Q: What does PBEsol give for Sc2InN (P63/mmc)?
A: The ρ_calc is 5.43 g/cm^3, the energy relative to competing phases is 29 meV per atom and the N(EF) is 0.57 per eV per atom.

Q: What does HSE06 give for FeLi2O4Si (Pmn21, No. 31)?
A: The formation enthalpy is -2.39 eV atom⁻¹.

Q: What does HSEsol give for Cd8Mg7S8Se8Sn (Cm, No. 8)?
A: The net spin moment is 0.00 μ_B/atom.

Task: estimate the RPBE result for the (113) surface plane of Pt4Si (P4/nmm, No. 129).
Answer: CO adsorption energy using the revised PBE functional of Hammer, Hansen and Nørskov -1.64 eV